Compound, Case, Theory, Remark, Result
non-crystalline Al2O3 on the (-201) plane of beta-phase Ga2O3, Al atom (bonded to 5 O at 1.86 to 1.96 Å; 2.5 Å into the amorphous Al2O3 from the interface) in a stack, HSE06 ΔSCF, atoms' shifts narrowly missed their lab check; one small model of the interface; the glass has partly ordered; the frozen core made Al's shifts 12% off in test molecules, aluminum 2p binding energy minus its average over the interior of the amorphous Al2O3 layer 0.48 eV
gas-phase DEA pathway from Nb(SiH3)F4 to the fragment anion SiH3⁻ and its neutral counterpart NbF4, -, B2GP-PLYP-D3(BJ)//ωB97X-D3(BJ), not checked against measurements, 0 K thermochemical threshold energy 0.59 eV
H-terminated Si(100)-(2×1) (one H per dimer atom), "Hf atom (bonded to 4 Cl and H) of intact adsorbed HfCl4, surface coverage 0.85 nm⁻²", r2SCAN+rVV10, -, smallest bond length d(Hf–Cl) 2.30 angstrom; max. Hf-Cl bond distance 2.32 angstrom; d_Hf-H 2.32 angstrom; perpendicular height above the outermost heavy atom of the adsorbate-free substrate 3.2 angstrom
the aqueous cleavage of the B-F bond of [B(OH)F2-F]⁻ by water (helped by HF), "3 further explicit waters, etchant at 1 mol/L, dissociative path", DLPNO-CCSD(T)/CBS//B3LYP-D4 plus ωB97M-V/SMD solvation, "this method missed its lab check; no saddle was found, so a constrained structure stands in for it", "G_rel(TS2) at 25 °C (B–O bond making, isolated reactants = 0) 86.3 kJ mol⁻¹"
gas-phase ion-pair formation e⁻ + Nb(OMe)3 → Nb(OMe)2⁺ + OCH3⁻ + e⁻, -, r2SCAN-D4//ωB97X-D3(BJ), not checked against measurements, 0 K thermochemical threshold energy 9.35 eV
the aqueous cleavage of the Si-O bond of SiF3-OSi(NH2)3 (a cluster model of silicon oxynitride) by OH⁻, "3 further explicit waters, etchant at 1 mol/L, associative path", ωB97M-V/SMD//B3LYP-D4, this method missed its lab check, "E_el(TS4, H transfer) − E_el(separated reactants) -118.4 kJ mol⁻¹; electronic energy ΔE of the fourth reaction intermediate (adduct) referenced to infinitely separated reactants -138.9 kJ mol⁻¹; relative electronic energy of the Si–O bond-breaking transition state TS5 (separated reactants as zero) -103.3 kJ mol⁻¹; electronic energy of the product complex relative to the isolated reactants -152.8 kJ mol⁻¹"
gas-phase ion-pair formation e⁻ + WF6(NMe3) → WF5(NMe3)⁺ + F⁻ + e⁻, -, PBE0-D3(BJ)//ωB97X-D3(BJ), not checked against measurements, 0 K thermochemical threshold energy 8.22 eV
pair of neutral Kr and Xe atoms in vacuum, "spin-polarized (unrestricted), lowest state found", scalar-relativistic MP2, unlike r2SCAN's, difference between the numbers of majority- and minority-spin electrons at 1.3 Å 0.00
C interstitial in the (211) twin boundary of WSi2 with the C11b structure, solute coverage of one atom per 0.85 nm², RPBE, not checked against measurements, "change in Griffith work of interfacial separation per solute atom (Rice-Wang, negative if embrittling), solute at the energetically preferred site on either fracture surface -1.19 eV"
perovskite compound SrTiO3, "(001) film at +3% biaxial strain, space group Ima2, pseudocubic axes a ≤ b, single domain at 0 K and fixed strain", r2SCAN+rVV10 with PBEsol's Born charges and ε∞, "this method missed its lab check; the cell is polar, so this may be a frozen ferroelectric's response; omits the quantum motion that keeps real SrTiO3 non-polar", average total (electronic + ionic) dielectric constant 51.9; static ε_r perpendicular to the film surface 64.1; static dielectric constant ε_0 in the a direction 45.8; zero-frequency dielectric constant for E ∥ b 45.8; static k value in the c direction 64.1
amorphous HfO2 with 6.7 OH/nm², "reaction [C5H7O2]* + HfCp2Me2 → Me* + [C5H7O2]Hf(C5H5)2Me* (HfCp2Me2 = bis(cyclopentadienyl)dimethylhafnium) at a full inhibitor layer of acetylacetone (enol) (bound by Hacac + OH* → C5H7O2* + H2O; 3.3 per nm²), 1.19 nm² surface unit cell", optB88-vdW//r2SCAN+rVV10, not checked against measurements; a higher saddle may lie on the way; an unconfirmed saddle; one patch of a glass that a learned potential made, "transition-state level, with the zero of energy at the separated reactants 0.91 eV; surface reaction barrier starting from the adsorbed state 1.75 eV"
gaseous MoF5, name: molybdenum pentafluoride, PBE0-D3(BJ)//ωB97X-D3(BJ), not checked against measurements, vertical ionization potential 10.45 eV; adiabatic ionization energy 10.07 eV; vertical electron affinity (VEA) 2.55 eV; electron affinity (adiabatic) 3.17 eV; VDE (anion) 3.78 eV
sinoite (Si2N2O), "point defect V_N, net magnetization 1 μB (q = 0), 0 μB (q = -1)", DD-r2SCAN, the same atoms are lower as another defect; such values missed their lab check, "E_em for electron capture at q = 0 (vertical, if radiative) 2.01 eV; vertical photoionisation energy for electron release from charge state -1 4.74 eV; vertical PL energy, valence band hole captured by the defect at q = -1 3.31 eV; optical ionization energy (vertical) for hole detrapping from charge 0 6.04 eV"
a single Ru adatom on Co(0001) with a quarter monolayer of N, -, RPBE, the same calculation in r2SCAN+rVV10 missed its lab check on metal adatoms; the added element's arrangement is assumed, energy of adsorption from the free atom (negative for stable adsorption) -4.628 eV
the gas-phase dissociation SnH⁺ → Sn⁺ + H, -, ωB97M-V//ωB97X-D3(BJ), not checked against measurements, dissociation energy D_0 2.32 eV
ionizing electron–SnH2(PH3) collision producing SnH2 + PH3⁺ + 2e in the gas phase, -, r2SCAN-D4//ωB97X-D3(BJ), not checked against measurements, 0 K thermochemical threshold energy 10.41 eV